Relaxed structures from a DFT study of Sn on C's site at the 90° Shockley partial in C (Fd-3m)

They can include metastable forms and reference structures, such as a clean host or a free molecule. Learned potentials proposed many of the starting structures, and made any amorphous part.

The host after the guest has left (C576), relaxed in r2SCAN:
576
Lattice="12.3639 -12.4029 0.0097 13.8274 12.4029 -0.0127 0 0 10.0687" pbc="T T T"
C 12.92 -10.569 0.021
C 14.333 -10.039 0.019
C 9.91 -8.519 0.017
C 14.274 -8.497 0.013
C 11.361 -7.991 0.015
C 15.697 -7.967 0.008
C 6.92 -6.464 0.014
C 11.338 -6.439 0.012
C 15.682 -6.446 0.005
C 8.395 -5.926 0.006
C 12.797 -5.927 0.01
C 12.816 -4.382 0.01
C 14.28 -3.878 0.007
C 5.401 -3.85 0.005
C 9.897 -3.842 0.007
C 22.793 -2.385 0.002
C 9.96 -2.288 0.01
C 14.348 -2.335 0.011
C 2.356 -1.815 0.018
C 11.478 -1.79 0.01
C 15.811 -1.844 0.008
C 15.954 -0.294 0.026
C 24.05 -0.282 0.017
C 2.193 -0.248 0.036
C 11.632 -0.244 0.02
C 17.45 0.173 0.032
C 22.544 0.222 0.022
C 0.703 0.265 0.023
C 4.98 0.315 0.048
C 13.118 0.259 0.012
C 17.689 1.718 0.005
C 13.258 1.805 0.01
C 22.352 1.782 0.018
C 4.833 1.89 0.007
C 9 1.929 0.016
C 19.285 2.18 0.021
C 14.75 2.311 0.01
C 23.801 2.334 0.01
C 10.433 2.377 0.006
C 19.277 3.793 0.013
C 10.487 3.903 0.001
C 14.821 3.857 0.007
C 20.761 4.349 0.008
C 11.934 4.397 0.002
C 16.307 4.36 0.008
C 11.953 5.931 -0.001
C 16.321 5.918 0.004
C 9.075 6.443 -0.001
C 13.399 6.442 0
C 17.791 6.439 0.005
C 9.062 7.959 -0.003
C 13.378 7.985 -0.002
C 17.767 8.007 0
C 10.483 8.484 -0.005
C 14.817 8.506 0
C 14.75 10.053 0.001
C 11.832 10.557 -0.002
C 8.778 0.446 0.174
C 7.275 0.457 0.843
C 6.948 1.943 1.137
C 17.839 -6.442 1.248
C 7.662 -3.814 1.236
C 20.64 -2.337 1.246
C 7.674 -2.233 1.205
C 18.157 -0.368 1.247
C 8.329 2.475 1.246
C 5.481 4.456 1.227
C 10.746 -10.581 1.277
C 12.173 -10.049 1.277
C 12.107 -8.504 1.273
C 16.424 -8.473 1.26
C 9.151 -8.019 1.275
C 13.543 -7.983 1.271
C 9.131 -6.446 1.269
C 13.523 -6.442 1.268
C 19.284 -5.955 1.254
C 6.18 -5.94 1.272
C 10.603 -5.924 1.271
C 14.967 -5.93 1.265
C 19.278 -4.453 1.255
C 10.618 -4.364 1.269
C 14.988 -4.397 1.265
C 6.169 -4.348 1.261
C 12.102 -3.861 1.27
C 16.438 -3.905 1.26
C 20.687 -3.905 1.25
C 16.5 -2.369 1.261
C 3.127 -2.323 1.276
C 12.17 -2.314 1.272
C 17.958 -1.911 1.255
C 22.051 -1.864 1.255
C 4.588 -1.763 1.284
C 13.658 -1.81 1.27
C 9.264 -1.74 1.251
C 21.884 -0.363 1.262
C 13.79 -0.264 1.274
C 4.435 -0.201 1.345
C 9.518 -0.19 1.313
C 15.274 0.236 1.269
C 2.89 0.291 1.307
C 10.976 0.282 1.286
C 24.735 0.252 1.263
C 19.981 1.682 1.33
C 11.105 1.832 1.269
C 15.449 1.781 1.268
C 2.711 1.854 1.27
C 21.547 2.246 1.281
C 12.57 2.329 1.268
C 16.987 2.274 1.269
C 4.1 2.401 1.259
C 17.037 3.83 1.267
C 21.501 3.829 1.269
C 12.639 3.872 1.262
C 8.347 3.96 1.252
C 18.536 4.327 1.273
C 9.785 4.429 1.256
C 14.106 4.379 1.263
C 9.795 5.943 1.254
C 14.125 5.925 1.259
C 18.537 5.918 1.263
C 11.232 6.448 1.254
C 15.587 6.439 1.26
C 11.213 7.978 1.252
C 15.564 7.993 1.259
C 12.64 8.499 1.254
C 17.019 8.525 1.259
C 12.577 10.04 1.252
C 13.994 10.569 1.256
C 13.85 12.14 1.26
C 19.776 0.164 1.58
C 7.372 -0.159 2.317
C 6.206 2.468 2.433
C 12.925 -10.567 2.535
C 14.336 -10.035 2.536
C 9.912 -8.52 2.533
C 14.277 -8.495 2.529
C 11.363 -7.991 2.531
C 15.7 -7.97 2.524
C 6.92 -6.463 2.531
C 11.34 -6.44 2.529
C 15.686 -6.445 2.522
C 8.393 -5.922 2.524
C 12.798 -5.926 2.527
C 17.123 -5.941 2.513
C 12.819 -4.381 2.527
C 17.135 -4.431 2.517
C 8.396 -4.338 2.514
C 18.574 -3.963 2.516
C 14.284 -3.876 2.524
C 5.432 -3.82 2.525
C 9.891 -3.835 2.528
C 18.591 -2.477 2.526
C 22.796 -2.387 2.513
C 9.944 -2.277 2.533
C 14.354 -2.334 2.524
C 5.389 -2.221 2.516
C 2.349 -1.817 2.53
C 11.471 -1.786 2.536
C 15.822 -1.84 2.519
C 7.021 -1.699 2.452
C 15.963 -0.293 2.51
C 24.058 -0.282 2.507
C 2.188 -0.247 2.541
C 17.455 0.172 2.488
C 22.539 0.222 2.496
C 0.71 0.265 2.527
C 13.116 0.26 2.54
C 17.685 1.727 2.537
C 13.26 1.806 2.528
C 22.356 1.781 2.522
C 4.809 1.94 2.525
C 8.968 1.878 2.515
C 14.753 2.311 2.525
C 23.806 2.333 2.521
C 10.419 2.354 2.522
C 19.273 3.809 2.549
C 10.479 3.892 2.515
C 14.822 3.858 2.522
C 6.203 3.965 2.468
C 11.931 4.391 2.517
C 16.31 4.361 2.523
C 20.761 4.352 2.529
C 7.633 4.455 2.501
C 11.951 5.927 2.513
C 16.323 5.923 2.519
C 7.637 5.956 2.506
C 13.398 6.44 2.515
C 17.798 6.445 2.52
C 9.073 6.454 2.503
C 9.06 7.977 2.503
C 13.377 7.983 2.512
C 17.778 8.024 2.515
C 10.485 8.486 2.505
C 14.816 8.504 2.514
C 14.749 10.051 2.513
C 11.836 10.556 2.503
C 19.961 -1.921 2.607
C 11.623 -0.243 2.552
C 8.825 0.317 2.554
C 19.275 2.223 2.575
C 5.029 0.444 2.699
C 19.673 -0.437 2.981
C 6.521 0.452 3.376
C 18.158 -0.446 3.645
C 6.85 1.931 3.669
C 5.485 4.453 3.748
C 10.748 -10.585 3.792
C 12.175 -10.051 3.794
C 12.107 -8.504 3.791
C 16.423 -8.466 3.787
C 9.162 -8.005 3.792
C 13.544 -7.983 3.788
C 9.138 -6.44 3.785
C 13.524 -6.442 3.786
C 17.843 -6.441 3.768
C 19.285 -5.951 3.775
C 6.179 -5.94 3.788
C 10.607 -5.92 3.786
C 14.968 -5.93 3.782
C 6.169 -4.351 3.781
C 10.621 -4.364 3.785
C 14.989 -4.398 3.782
C 19.291 -4.448 3.779
C 20.724 -3.954 3.786
C 12.105 -3.86 3.785
C 16.436 -3.906 3.777
C 7.657 -3.814 3.772
C 16.493 -2.38 3.78
C 20.717 -2.449 3.807
C 3.117 -2.332 3.782
C 12.177 -2.315 3.787
C 7.666 -2.23 3.753
C 17.927 -1.931 3.765
C 22.094 -1.889 3.772
C 4.556 -1.764 3.78
C 13.668 -1.808 3.784
C 9.225 -1.74 3.811
C 13.81 -0.263 3.788
C 21.973 -0.312 3.763
C 4.286 -0.194 3.842
C 15.304 0.239 3.777
C 24.747 0.249 3.77
C 2.841 0.285 3.809
C 10.928 0.289 3.821
C 11.097 1.832 3.788
C 15.453 1.784 3.783
C 2.708 1.857 3.788
C 12.569 2.328 3.784
C 16.975 2.278 3.781
C 21.595 2.3 3.802
C 4.1 2.417 3.786
C 8.293 2.394 3.755
C 17.033 3.836 3.782
C 8.33 3.923 3.76
C 12.639 3.872 3.778
C 21.53 3.854 3.788
C 18.529 4.344 3.791
C 9.776 4.41 3.766
C 14.106 4.377 3.779
C 9.792 5.932 3.763
C 14.126 5.923 3.775
C 18.533 5.924 3.781
C 11.233 6.437 3.766
C 15.586 6.437 3.777
C 11.218 7.965 3.762
C 15.562 7.99 3.773
C 12.644 8.494 3.766
C 17.015 8.521 3.773
C 12.586 10.037 3.765
C 14.002 10.568 3.769
C 13.864 12.139 3.77
C 9.372 -0.194 3.859
C 20.143 1.726 3.86
C 20.529 0.175 4.001
C 6.428 -0.179 4.831
C 14.277 -8.493 5.048
C 11.364 -7.991 5.05
C 15.701 -7.963 5.042
C 6.92 -6.461 5.049
C 11.34 -6.438 5.046
C 15.688 -6.437 5.039
C 8.395 -5.925 5.04
C 12.799 -5.925 5.045
C 17.129 -5.932 5.03
C 12.819 -4.379 5.044
C 17.146 -4.413 5.034
C 8.4 -4.348 5.03
C 14.286 -3.873 5.041
C 18.593 -3.93 5.039
C 5.4 -3.849 5.039
C 9.897 -3.841 5.042
C 18.634 -2.403 5.047
C 22.833 -2.422 5.022
C 5.34 -2.293 5.03
C 9.961 -2.287 5.044
C 14.357 -2.33 5.042
C 11.48 -1.789 5.044
C 15.83 -1.835 5.035
C 6.795 -1.725 4.964
C 16.002 -0.291 5.017
C 24.095 -0.287 5.027
C 17.54 0.19 4.992
C 22.651 0.189 5.003
C 13.129 0.26 5.045
C 17.701 1.734 5.021
C 13.263 1.805 5.044
C 4.833 1.89 5.041
C 9 1.929 5.05
C 14.756 2.309 5.042
C 23.814 2.332 5.047
C 6.208 2.448 4.965
C 10.434 2.377 5.038
C 19.271 3.814 5.049
C 10.488 3.902 5.032
C 14.822 3.856 5.04
C 6.198 3.953 4.996
C 7.632 4.441 5.016
C 11.935 4.396 5.034
C 16.307 4.358 5.041
C 20.759 4.352 5.043
C 7.639 5.943 5.019
C 11.955 5.929 5.03
C 16.32 5.918 5.038
C 9.083 6.428 5.022
C 13.4 6.441 5.032
C 17.789 6.442 5.038
C 9.081 7.93 5.023
C 13.38 7.982 5.03
C 17.766 8.008 5.033
C 10.503 8.46 5.017
C 14.819 8.505 5.032
C 14.753 10.051 5.033
C 11.859 10.542 5.021
C 12.925 -10.568 5.055
C 14.336 -10.037 5.054
C 9.914 -8.521 5.051
C 20.082 -1.95 5.1
C 2.357 -1.816 5.052
C 2.195 -0.248 5.072
C 11.636 -0.244 5.055
C 0.71 0.264 5.058
C 4.979 0.315 5.082
C 22.379 1.763 5.051
C 19.266 2.228 5.062
C 8.778 0.446 5.208
C 20.407 -0.464 5.386
C 7.275 0.456 5.877
C 21.909 -0.455 6.14
C 7.674 -2.233 6.239
C 6.948 1.942 6.171
C 10.754 -10.585 6.311
C 12.177 -10.051 6.312
C 12.109 -8.504 6.308
C 16.424 -8.473 6.294
C 9.15 -8.024 6.308
C 13.544 -7.982 6.305
C 9.13 -6.448 6.302
C 13.525 -6.44 6.302
C 17.841 -6.444 6.282
C 19.283 -5.963 6.287
C 6.18 -5.937 6.305
C 10.603 -5.925 6.304
C 14.97 -5.927 6.298
C 19.292 -4.464 6.291
C 10.618 -4.364 6.303
C 14.991 -4.392 6.297
C 6.169 -4.347 6.295
C 20.734 -4.004 6.298
C 12.103 -3.86 6.303
C 16.444 -3.895 6.293
C 7.662 -3.813 6.27
C 20.747 -2.531 6.304
C 16.506 -2.358 6.295
C 3.126 -2.323 6.312
C 12.172 -2.313 6.304
C 22.128 -1.955 6.275
C 17.959 -1.882 6.296
C 4.587 -1.763 6.319
C 13.664 -1.808 6.301
C 9.265 -1.739 6.285
C 13.811 -0.264 6.303
C 18.11 -0.33 6.293
C 9.519 -0.19 6.347
C 15.32 0.239 6.297
C 24.745 0.246 6.295
C 2.889 0.291 6.343
C 10.979 0.283 6.319
C 19.907 1.689 6.348
C 11.106 1.832 6.303
C 15.461 1.781 6.3
C 2.711 1.853 6.306
C 21.546 2.215 6.306
C 12.572 2.329 6.302
C 16.989 2.269 6.303
C 4.1 2.401 6.294
C 8.329 2.473 6.279
C 17.038 3.831 6.301
C 21.497 3.819 6.298
C 12.64 3.872 6.296
C 8.348 3.957 6.285
C 18.532 4.342 6.306
C 9.788 4.422 6.288
C 14.107 4.378 6.297
C 5.481 4.454 6.261
C 9.803 5.929 6.286
C 14.126 5.924 6.294
C 18.534 5.924 6.298
C 11.237 6.439 6.289
C 15.587 6.438 6.295
C 11.224 7.966 6.286
C 15.564 7.993 6.294
C 12.647 8.492 6.289
C 17.018 8.525 6.294
C 12.589 10.033 6.286
C 14 10.566 6.292
C 13.854 12.138 6.297
C 4.434 -0.201 6.38
C 19.549 0.129 6.418
C 7.372 -0.159 7.352
C 17.123 -5.942 7.545
C 17.135 -4.429 7.548
C 8.396 -4.338 7.547
C 18.577 -3.958 7.545
C 18.61 -2.455 7.545
C 20.068 -2.018 7.538
C 7.021 -1.699 7.486
C 24.039 -0.289 7.532
C 22.53 0.196 7.512
C 22.355 1.765 7.542
C 8.969 1.878 7.549
C 23.804 2.325 7.549
C 6.206 2.466 7.467
C 6.202 3.961 7.502
C 7.633 4.449 7.535
C 7.639 5.945 7.541
C 9.085 6.424 7.546
C 9.082 7.92 7.546
C 10.498 8.466 7.549
C 11.847 10.548 7.544
C 12.923 -10.569 7.572
C 14.335 -10.037 7.572
C 9.909 -8.524 7.564
C 14.276 -8.496 7.564
C 11.361 -7.994 7.564
C 15.7 -7.971 7.557
C 6.92 -6.462 7.562
C 11.339 -6.441 7.562
C 15.685 -6.445 7.555
C 8.393 -5.922 7.557
C 12.797 -5.927 7.56
C 12.818 -4.381 7.559
C 14.282 -3.876 7.556
C 5.432 -3.82 7.559
C 9.892 -3.835 7.562
C 22.822 -2.404 7.554
C 9.944 -2.277 7.566
C 14.35 -2.332 7.555
C 5.388 -2.221 7.551
C 2.348 -1.818 7.567
C 11.473 -1.785 7.568
C 15.815 -1.839 7.553
C 15.978 -0.29 7.572
C 2.184 -0.248 7.579
C 11.627 -0.243 7.583
C 17.477 0.184 7.586
C 0.703 0.264 7.566
C 8.825 0.317 7.588
C 13.126 0.261 7.571
C 17.682 1.735 7.591
C 13.263 1.805 7.562
C 4.808 1.939 7.56
C 19.259 2.246 7.592
C 14.756 2.309 7.56
C 10.42 2.354 7.557
C 19.267 3.818 7.575
C 10.48 3.891 7.552
C 14.823 3.856 7.557
C 11.932 4.39 7.554
C 16.31 4.359 7.559
C 20.759 4.353 7.558
C 11.952 5.926 7.551
C 16.323 5.922 7.555
C 13.398 6.439 7.552
C 17.797 6.446 7.556
C 13.378 7.982 7.55
C 17.777 8.024 7.551
C 14.816 8.503 7.551
C 14.748 10.05 7.551
C 19.996 -0.549 7.664
C 5.028 0.442 7.733
C 6.521 0.451 8.411
C 20.541 0.253 8.735
C 6.85 1.931 8.703
C 10.735 -10.587 8.827
C 12.168 -10.054 8.828
C 12.103 -8.507 8.825
C 16.421 -8.469 8.82
C 9.161 -8.003 8.823
C 13.54 -7.986 8.822
C 9.138 -6.44 8.818
C 13.52 -6.446 8.819
C 17.84 -6.448 8.8
C 19.282 -5.961 8.805
C 6.179 -5.941 8.822
C 10.606 -5.92 8.82
C 14.963 -5.935 8.815
C 19.285 -4.465 8.806
C 6.169 -4.352 8.815
C 10.621 -4.364 8.818
C 14.98 -4.406 8.814
C 20.726 -3.987 8.808
C 12.104 -3.86 8.819
C 16.42 -3.919 8.809
C 7.657 -3.815 8.806
C 20.713 -2.506 8.788
C 16.461 -2.398 8.806
C 3.117 -2.332 8.818
C 12.175 -2.315 8.821
C 7.666 -2.23 8.787
C 17.872 -1.965 8.81
C 22.075 -1.89 8.812
C 4.555 -1.764 8.815
C 13.664 -1.809 8.819
C 9.226 -1.74 8.845
C 13.806 -0.264 8.825
C 21.936 -0.314 8.827
C 15.295 0.239 8.827
C 2.839 0.285 8.844
C 24.71 0.25 8.813
C 20.145 1.746 8.809
C 11.097 1.832 8.823
C 15.45 1.783 8.824
C 2.706 1.856 8.823
C 12.569 2.327 8.818
C 16.972 2.277 8.829
C 21.593 2.313 8.815
C 4.099 2.415 8.82
C 8.293 2.393 8.791
C 17.033 3.834 8.822
C 8.33 3.922 8.796
C 12.639 3.871 8.814
C 21.531 3.858 8.815
C 18.53 4.338 8.826
C 5.483 4.449 8.781
C 9.777 4.408 8.808
C 14.106 4.377 8.814
C 9.793 5.928 8.809
C 14.125 5.923 8.811
C 18.534 5.921 8.818
C 11.232 6.439 8.81
C 15.586 6.437 8.812
C 11.216 7.97 8.808
C 15.562 7.99 8.809
C 12.641 8.496 8.809
C 17.014 8.521 8.809
C 12.58 10.041 8.808
C 13.996 10.569 8.811
C 13.846 12.137 8.811
C 18.066 -0.451 8.9
C 4.286 -0.194 8.877
C 9.372 -0.194 8.893
C 10.928 0.289 8.854
C 19.509 -0.574 9.196
C 19.915 -1.916 9.919
C 6.428 -0.179 9.866
C 18.565 -2.489 10.047
C 6.796 -1.725 9.998
C 6.208 2.448 10
C 6.198 3.953 10.031
C 17.118 -5.945 10.063
C 17.128 -4.437 10.065
C 8.4 -4.348 10.064
C 18.564 -3.972 10.065
C 5.341 -2.294 10.064
C 7.631 4.443 10.051
C 7.636 5.946 10.055
